DFT results

- AgHS (Aem2), sheet, 1 layer: evGW0@r2SCAN calculated band gap 4.05 eV
- triclinic SrMoN₃ (No. 1): r2SCAN+D3(BJ)-ATM calculated widest band gap in the vicinity of the Fermi level 0.855 eV, calculated E_LUMO − E_HOMO 0.855 eV
- monoclinic NiPtTe₁₀ (No. 12): r2SCAN+rVV10 (remark: doubtful: it includes the strain energy of another functional's geometry) ΔE_mix vs. P2/m PtTe₅ and P2/m NiTe₅ 2.677 meV/atom
- tetragonal TiCrN(100) slab (No. 129), 4.4 Å film: GGA-PBEsol (remark: doubtful) N(E) within ~0.2 eV of EF 0.744 states/eV per atom, near-EF spin polarization 30.68 %, largest local magnetic moment (spin contribution) 1.353 Bohr magnetons
- hexagonal Mg₁₅Co (No. 187), Zn replacing Mg (Zn_{Mg}) (site 5 of 5), 1 in 45: AM05 (remark: doubtful: it includes the strain energy of another functional's geometry) energy of substitution 0.21 eV
- orthorhombic ScIn₂N₃ (No. 71), neutral missing Sc atom (v_{Sc}), 30-atom cell, from the pure elements: GGA-PBEsol (remark: doubtful) E_f 8.67 eV
- tetragonal MnFe₂ZnN (No. 123), neutral Fe antisite on the Zn site (Fe_{Zn}), 30-atom cell: HSE03 net spin magnetic moment per cell 54.48 Bohr magnetons, largest local magnetic moment (spin contribution) 3.469 Bohr magnetons
- AuF2 (Cmce): PBEsol+D3 N(E) within ~0.2 eV of EF 0.477 states/eV per atom
- cubic ZrCoNiZn(110) slab (No. 216), 8.5 Å film: r²SCAN specific surface energy 1.82 J m-2
- cubic PdBiSe(001) slab (No. 198), 9.6 Å film: PET-OMat-S (machine-learned potential) specific surface energy 0.38 J m-2
- B8 AlAs, Sb replacing As (Sb_{As}), 1 in 18: GGA-PBEsol (remark: doubtful) N(E) within ~0.4 eV of EF 0.230 states/eV per atom
- tetragonal ScTe₄(101) slab (No. 124), 9.7 Å film: PET-MAD-S 1.6 (machine-learned potential) specific surface energy 0.24 J m-2
- hexagonal ScAgGa (No. 187), neutral missing Sc atom (v_{Sc}), 36-atom cell: r²SCAN mean outward displacement of first-shell atoms from the defect site -0.027 Å, largest atomic shift in the host crystal 0.142 Å
- monoclinic Y₄AuGaO (No. 11), neutral missing Y atom (v_{Y}) (next to 1 Au and 1 O), 28-atom cell, from the pure elements: r²SCAN E_f 2.96 eV
- orthorhombic FeCoNi₆ (No. 63): HISS calculated band gap 0.00 eV
- orthorhombic CsSnF₃ (No. 62), neutral missing F atom (v_{F}) (site 2 of 3), 40-atom cell: PBE0-1/3 (remark: doubtful) calculated widest band gap in the vicinity of the Fermi level 2.942 eV
- monoclinic HgZn₄STe₄ (No. 8): GGA-PBEsol average volume per atom 27.4 A^3/atom
- AgCu5Zn4 (P4/mmm), Au substituting for Ag, 1 in 4: r²SCAN relative change in volume per atom 0.052 %
- hexagonal TaWCo₄(101̄0) slab (No. 186), 4.0 Å film: HSE net magnetization 1.23 μB/atom
- monoclinic Au₄Sn₂Bi₃ (No. 12): MS-B86bl N(E) within ~0.2 eV of EF 0.470 states/eV per atom
- InGaAsSb (Pmm2): LDA (remark: doubtful: it includes the strain energy of another functional's geometry) ΔE_mix vs. P4̄m2 Ga₂AsSb and P4̄m2 In₂AsSb 15.01 meV/atom
- Pt2NiZn (I4/mmm): TM net magnetization 0.31 μB/atom
- Sc3Zr (P63/mmc), (0001) surface, 10.1 Å film: TM N(E) within ~0.2 eV of EF 2.119 states/eV per atom
- fluorite-type PtSn₂, Pd replacing Sn (Pd_{Sn}), 1 in 16: MACE-MPA-0 (machine-learned potential) energy of substitution -0.16 eV